First-principles data

| compound | symmetry | theory | E_form [eV/atom] |
|---|---|---|---|
| CdInAlO4 | R3m | MACE-MPA-0 (machine-learned potential) | -2.03 |